According to HSE06, V_Si near the SiO2/4H-SiC(1-100) interface (site bonded to 3 C + 1 O, 4H-SiC region, 1.1 Å from interface 2) (remark: one site in one model; a metastable level; the defect moves or rebonds away from this site; includes a wider rearrangement of the stack; its rebonding leaves an atom further out short of a bond; a broken-symmetry spin state; this method missed its lab check; includes rebonding) has a vertical level above valence band of 4H-SiC (charge 0 to -1) of 2.99 eV, a relaxation energy after the vertical transition (charge 0 to -1) of 0.45 eV, a vertical level above valence band of 4H-SiC (charge -1 to 0) of 1.16 eV, a relaxation energy after the vertical transition (charge -1 to 0) of 1.38 eV and a mass-weighted displacement ΔQ between the charge states (0/-1) of 16.0 amu^½ Å.